Crystal & Space group & Case & Method & Remark & Result & experimental value \\
\hline
SnSi3 & P-4m2 & - & revPBE & - & calculated widest gap near the Fermi level 0.266 eV; calculated gap between filled and empty levels 0.266 eV & - \\
CdSe & Fm-3m & (001) surface, 14.2 Å film & AM05 & doubtful: it includes the strain energy of another functional's geometry & surface energy 0.32 J/m2 & - \\
gamma-GaSe & #160 & sheet, 2 layers & PBE+D4 & - & electron affinity 4.01 eV & GaSe (phase not stated): electron affinity 3.35 eV \\
InCl & #63 & (001) surface plane, 11.2 Å film & rSCAN & - & calculated band gap 1.98 eV & - \\
CoWP & #62 & (010) surface plane, 7.5 Å film & PBE & - & surface energy 2.50 J/m2 & - \\
CrPSe4 & #12 & sheet, 1 layer & rev-vdW-DF2 & - & formation energy -0.16 eV/atom & - \\
η2-AlCu & C2/m & neutral Al vacancy (next to 6 Al and 6 Cu), 30-atom cell, Cu-rich & PET-MAD-S 1.6 (machine-learned potential) & - & formation energy 0.82 eV & - \\
ordered Ta0.6Nb0.4N & #38 & - & LAK & - & density of states within about 0.4 eV of the Fermi level 0.044 states/eV per atom & - \\
3R-MoSe2 & #160 & sheet, 1 layer & rVV10 & doubtful & electron effective mass 0.58 m_e & - \\
LaPd2Sb2 & #129 & (100) surface plane, 4.6 Å film & PBEsol & doubtful: the k-mesh, or the interpolation on it, may be too coarse & density of states within about 0.2 eV of the Fermi level 0.508 states/eV per atom & - \\
CsCl-type MgRh & - & (110) surface plane, 8.7 Å film & PW91 & doubtful: it includes the strain energy of another functional's geometry & surface energy 1.50 J/m2 & - \\
D03 Mg3La & - & (110) surface plane, 7.9 Å film & PBEsol & - & surface energy 0.93 J/m2 & - \\